{"formula": "rock-salt GdSb(100) deposited on cubic PbS(100), fit 2", "xc": "r2SCAN+rVV10 with HSE06 band edges", "remark": "this method failed a lab check: a barrier's change between two metals on one substrate; 4f levels left out", "barrier height Φ_Bp [eV]": 0.440}
{"formula": "IrMg in contact with amorphous HfO2", "xc": "r2SCAN with HSE06 band edges", "remark": "a learned potential made the glass; doubtful", "barrier height Φ_Bp [eV]": 4.22}
{"formula": "β-MoTe2(001) deposited on cubic PbSe(100)", "xc": "r2SCAN+rVV10 with HSE06 band edges", "remark": "this method failed a lab check: a barrier's change between two metals on one substrate", "barrier height Φ_Bp [eV]": -0.0512}
{"formula": "hexagonal ZrNi3(10-10) deposited on cubic PbSe(111), fit 2", "xc": "r2SCAN+rVV10 with HSE06 band edges", "remark": "this method failed a lab check: a barrier's change between two metals on one substrate", "barrier height Φ_Bp [eV]": 0.534}
{"formula": "SbTa in contact with amorphous SiO2", "xc": "r2SCAN with HSE06 band edges", "remark": "a learned potential made the glass; doubtful", "barrier height Φ_Bp [eV]": 4.83}
{"formula": "Mo in contact with amorphous SiO2", "xc": "r2SCAN with HSE06 band edges", "remark": "a learned potential made the glass; doubtful", "barrier height Φ_Bp [eV]": 5.24}
{"formula": "amorphous Sc0.6Ti0.4O1.7 on top of 4H-SiC", "xc": "r2SCAN with hybrid band edges", "remark": "a learned potential made the glass", "valence-edge offset (hole barrier) [eV]": 2.35}
{"formula": "amorphous Nb2Zr2O9 on top of 4H-SiC", "xc": "r2SCAN with hybrid band edges", "remark": "a learned potential made the glass", "valence-edge offset (hole barrier) [eV]": 2.33}
{"formula": "Ru3Ir in contact with amorphous Al2O3", "xc": "r2SCAN with HSE06 band edges", "remark": "a learned potential made the glass; doubtful", "barrier height Φ_Bp [eV]": 3.84}
{"formula": "AlV in contact with amorphous Al2O3", "xc": "r2SCAN with HSE06 band edges", "remark": "a learned potential made the glass; doubtful", "barrier height Φ_Bp [eV]": 4.64}
{"formula": "MoTa in contact with amorphous ZrO2", "xc": "r2SCAN with HSE06 band edges", "remark": "a learned potential made the glass; doubtful", "barrier height Φ_Bp [eV]": 3.96}
{"formula": "Bi3Ru on amorphous SiO2", "xc": "r2SCAN with HSE06 band edges", "remark": "a learned potential made the glass; doubtful", "barrier height Φ_Bp [eV]": 5.14}
{"formula": "In3Ca on amorphous Al2O3", "xc": "r2SCAN with HSE06 band edges", "remark": "a learned potential made the glass; doubtful", "barrier height Φ_Bp [eV]": 4.92}
{"formula": "Al3Sr in contact with amorphous ZrO2", "xc": "r2SCAN with HSE06 band edges", "remark": "a learned potential made the glass; doubtful", "barrier height Φ_Bp [eV]": 4.31}
{"formula": "HfTi in contact with amorphous HfO2", "xc": "r2SCAN with HSE06 band edges", "remark": "a learned potential made the glass; doubtful", "barrier height Φ_Bp [eV]": 4.30}
{"formula": "TaZn on amorphous SiO2", "xc": "r2SCAN with HSE06 band edges", "remark": "a learned potential made the glass; doubtful", "barrier height Φ_Bp [eV]": 5.24}
{"formula": "PtTa in contact with amorphous ZrO2", "xc": "r2SCAN with HSE06 band edges", "remark": "a learned potential made the glass; doubtful", "barrier height Φ_Bp [eV]": 3.74}
{"formula": "In3Ti in contact with amorphous Al2O3", "xc": "r2SCAN with HSE06 band edges", "remark": "a learned potential made the glass; doubtful", "barrier height Φ_Bp [eV]": 4.29}
{"formula": "Sn in contact with amorphous Al2O3", "xc": "r2SCAN with HSE06 band edges", "remark": "a learned potential made the glass; doubtful", "barrier height Φ_Bp [eV]": 4.13}
{"formula": "Zr3Si in contact with amorphous Al2O3", "xc": "r2SCAN with HSE06 band edges", "remark": "a learned potential made the glass; doubtful", "barrier height Φ_Bp [eV]": 4.76}
{"formula": "Ag3Sc in contact with amorphous Al2O3", "xc": "r2SCAN with HSE06 band edges", "remark": "a learned potential made the glass; doubtful", "barrier height Φ_Bp [eV]": 4.62}
{"formula": "Bi3Nb in contact with amorphous SiO2", "xc": "r2SCAN with HSE06 band edges", "remark": "a learned potential made the glass; doubtful", "barrier height Φ_Bp [eV]": 5.18}
{"formula": "Mn3Ba in contact with amorphous Al2O3", "xc": "r2SCAN with HSE06 band edges", "remark": "a learned potential made the glass; doubtful", "barrier height Φ_Bp [eV]": 5.06}
{"formula": "amorphous Mg0.8Nd0.2O1.1 on GaN", "xc": "r2SCAN with hybrid band edges", "remark": "a learned potential made the glass; 4f levels left out", "valence-edge offset (hole barrier) [eV]": 1.50}
{"formula": "Hf3Zr in contact with amorphous Al2O3", "xc": "r2SCAN with HSE06 band edges", "remark": "a learned potential made the glass; doubtful", "barrier height Φ_Bp [eV]": 4.77}
{"formula": "amorphous Nb0.5Si0.5O1.37N0.59 on GaN", "xc": "r2SCAN with hybrid band edges", "remark": "a learned potential made the glass", "valence-edge offset (hole barrier) [eV]": 0.346}
{"formula": "CrTi in contact with amorphous Al2O3", "xc": "r2SCAN with HSE06 band edges", "remark": "a learned potential made the glass; doubtful", "barrier height Φ_Bp [eV]": 4.67}
{"formula": "WC-type MoP(0001) deposited on rhombohedral Ge4As2Te7(0001)", "xc": "r2SCAN+rVV10 with HSE06 band edges", "remark": "this method failed a lab check: a barrier's change between two metals on one substrate", "barrier height Φ_Bp [eV]": -0.0138}
{"formula": "Tc3Sc in contact with amorphous Al2O3", "xc": "r2SCAN with HSE06 band edges", "remark": "a learned potential made the glass; doubtful", "barrier height Φ_Bp [eV]": 4.53}
{"formula": "CoSr in contact with amorphous Al2O3", "xc": "r2SCAN with HSE06 band edges", "remark": "a learned potential made the glass; doubtful", "barrier height Φ_Bp [eV]": 5.11}
{"formula": "Bi2Se3 monolayer/Sb(0001)", "xc": "r2SCAN+rVV10 with HSE06 band edges", "remark": "this method failed a lab check: a barrier's change between two contacts, against spectra", "barrier height Φ_Bp [eV]": 1.67}
{"formula": "Co3Sc in contact with amorphous ZrO2", "xc": "r2SCAN with HSE06 band edges", "remark": "a learned potential made the glass; doubtful", "barrier height Φ_Bp [eV]": 4.11}